We ran optB88-vdW on the monoclinic tungsten diphosphide(010) surface (film 7.9 angstroms in thickness) (remark: doubtful: it includes the strain energy of another functional's geometry) and found that its surface energy is 1.96 J/m2.
When an Ag_Au center (3-fold site) in Au4Si4Y3 (Immm, no. 71) (dopant: Ag, 25%) is calculated with AM05, the density of states within about 0.4 eV of the Fermi level is 0.391 states/eV per atom.
When the La2Pd2Pt(100) surface (Immm, no. 71) (film 12.4 angstroms in thickness) is calculated with DFT-r2SCAN, the mean distance to the nearest neighbour is 2.804 Å, the distance between the film's outermost nuclei is 10.37 Å and the shortest distance between two atoms is 2.635 Å.
We ran vdW-DF-C09 on Ag2Pt3 (R-3m, no. 166) and found that its calculated band gap is 0.00 eV.